According to DFT-r2SCAN, an O atom (bonded to 1 Ga and 3 Zn; 2.62 Å from the defect) at an O vacancy holding one H (charge +1; as H on metal; the missing O was bonded to 1 Ga and 3 Zn; nearest metals Zn at 1.7 Å, Zn at 2.0 Å, Ga at 2.1 Å, Zn at 2.9 Å and Ga at 3.4 Å) in amorphous Ga-Zn oxide (Ga:Zn = 1:1) (remark: such values missed their lab check; a learned potential made the glass; the sign means little, as η is near 1) has a quadrupole coupling C_Q of ¹⁷O of -2.30 MHz and a field-gradient asymmetry η of 0.96.
At the DFT-r2SCAN level, an O atom (bonded to 2 In and 2 Zn; 2.85 Å from the defect) at an O vacancy holding one H (charge +1; as H on metal; the missing O was bonded to 5 Zn; nearest metals Zn at 1.9 Å, Zn at 2.0 Å, Zn at 2.1 Å, Zn at 2.4 Å and Zn at 2.5 Å) in amorphous InZnO_x (In/Zn = 1/2) (remark: such values missed their lab check; a learned potential made the glass) shows a quadrupole coupling C_Q of ¹⁷O of -1.72 MHz and a field-gradient asymmetry η of 0.77.